a-InGaZnO$_{4}$ (6.9 OH/nm²), band of the antisymmetric deformation of CH3 bonded to Sn (4 modes per cell) at the reacting site after the step O-SnMe3* + H2O → O-SnMe2(OH)* + CH4 (earlier: SnMe4 binds at O-H and loses Me as CH4), 1.2 nm² cell
functional: rev-vdW-DF2
remark: not checked against measurements; one small patch, and a learned potential made the glass; the product may have lower forms
infrared intensity (per cell, field normal to the surface): 3.2 km/mol